Computed values

We ran PBE+D3(BJ) on a freestanding sheet of hexagonal ZrSSe (P6₃mc) (layer count 1) and found that its heat of formation is -1.26 eV/atom.
We ran PBE+D3(BJ) on the (112̄0) rhombohedral CdSnSbBi surface (R3m) (4.7 Å thick film) and found that its EA is 3.90 eV.